According to r2SCAN+rVV10, a surface Si atom (bonded to Ti and 2 Si, and to F and N of the adsorbate; 0.7 Å above the adsorbate-free surface's top heavy atom) beside reacted NF3 (split into N (on Si and Ti), F (on Si) and 2 × F (on Ti)) on bare C54-TiSi2(001) (coverage 0.64 per nm²) (remark: the thin slab distorts; the surface is metastable, as it has a lower form; other products may be lower) has a bond length Si-Ti of 2.55 Å, a shortest bond length Si-Si of 2.59 Å, a longest bond length Si-Si of 2.61 Å, a bond length Si-F (to the adsorbate) of 1.60 Å and a bond length Si-N (to the adsorbate) of 1.74 Å.